{"formula": "barium strontium aluminum oxide BaSr2AlO", "sg": "P4/mmm", "xc": "r²SCAN+rVV10", "mean Bader atomic volume of barium [Å³]": 29.4, "mean Bader atomic volume of strontium [Å³]": 21.9, "mean Bader atomic volume of aluminum [Å³]": 54.8, "mean Bader atomic volume of oxygen [Å³]": 16.8}
{"formula": "C12H6N4O2S", "sg": "P-1", "xc": "r²SCAN+rVV10", "mean Bader atomic volume of carbon [Å³]": 9.5, "mean Bader atomic volume of hydrogen [Å³]": 6.0, "mean Bader atomic volume of oxygen [Å³]": 18.3, "mean Bader atomic volume of nitrogen [Å³]": 15.4, "mean Bader atomic volume of sulfur [Å³]": 5.0}
{"formula": "intermetallic YScNiIr", "sg": "F-43m", "xc": "r²SCAN", "mean Bader atomic volume of yttrium [Å³]": 13.8, "mean Bader atomic volume of scandium [Å³]": 10.8, "mean Bader atomic volume of nickel [Å³]": 18.7, "mean Bader atomic volume of iridium [Å³]": 28.3}
{"formula": "B4La2O9", "sg": "P-1", "xc": "r²SCAN", "mean Bader atomic volume of lanthanum [Å³]": 17.6, "mean Bader atomic volume of boron [Å³]": 1.2, "mean Bader atomic volume of oxygen [Å³]": 12.8}
{"formula": "F4GeSr", "sg": "P4/nmm", "xc": "r²SCAN+rVV10", "mean Bader atomic volume of strontium [Å³]": 16.0, "mean Bader atomic volume of germanium [Å³]": 16.8, "mean Bader atomic volume of fluorine [Å³]": 12.9}
{"formula": "rubidium iron oxide Rb4Fe2O5", "sg": "C2/c", "xc": "r²SCAN+U", "mean Bader atomic volume of rubidium [Å³]": 25.9, "mean Bader atomic volume of iron [Å³]": 10.3, "mean Bader atomic volume of oxygen [Å³]": 18.3}
{"formula": "potassium strontium titanium oxide K2SrTiO4", "sg": "Pmn21", "xc": "r²SCAN", "mean Bader atomic volume of potassium [Å³]": 21.1, "mean Bader atomic volume of strontium [Å³]": 20.2, "mean Bader atomic volume of titanium [Å³]": 8.7, "mean Bader atomic volume of oxygen [Å³]": 20.4}
{"formula": "Hf4RhAu", "sg": "P4/mmm", "xc": "r²SCAN", "mean Bader atomic volume of hafnium [Å³]": 17.5, "mean Bader atomic volume of rhodium [Å³]": 22.2, "mean Bader atomic volume of gold [Å³]": 24.6}
{"formula": "L12 Ag3In", "xc": "r²SCAN", "mean Bader atomic volume of silver [Å³]": 18.3, "mean Bader atomic volume of indium [Å³]": 18.4}
{"formula": "Sr2Sb3", "sg": "P21/c", "xc": "r²SCAN+rVV10", "mean Bader atomic volume of strontium [Å³]": 20.9, "mean Bader atomic volume of antimony [Å³]": 41.3}
{"formula": "niobium vanadium silicide Nb5V5Si6", "sg": "Pm", "xc": "r²SCAN", "mean Bader atomic volume of niobium [Å³]": 15.3, "mean Bader atomic volume of vanadium [Å³]": 10.5, "mean Bader atomic volume of silicon [Å³]": 17.0}
{"formula": "SeS2 (selenium disulfide)", "sg": "P1", "xc": "r²SCAN+rVV10", "mean Bader atomic volume of selenium [Å³]": 30.2, "mean Bader atomic volume of sulfur [Å³]": 25.8}
{"formula": "silver platinum telluride Ag3Pt3Te8", "sg": "R-3m", "xc": "r²SCAN+rVV10", "mean Bader atomic volume of silver [Å³]": 23.4, "mean Bader atomic volume of platinum [Å³]": 20.9, "mean Bader atomic volume of tellurium [Å³]": 30.8}
{"formula": "C16H9N3O2", "sg": "Cc", "xc": "r²SCAN+rVV10", "mean Bader atomic volume of carbon [Å³]": 10.1, "mean Bader atomic volume of hydrogen [Å³]": 6.3, "mean Bader atomic volume of oxygen [Å³]": 17.2, "mean Bader atomic volume of nitrogen [Å³]": 12.5}
{"formula": "intermetallic Ni3Pt2", "sg": "I4/mmm", "xc": "r²SCAN", "mean Bader atomic volume of nickel [Å³]": 10.6, "mean Bader atomic volume of platinum [Å³]": 15.6}
{"formula": "intermetallic Ti6CoIn2", "sg": "P-62m", "xc": "r²SCAN", "mean Bader atomic volume of titanium [Å³]": 13.6, "mean Bader atomic volume of cobalt [Å³]": 21.4, "mean Bader atomic volume of indium [Å³]": 27.9}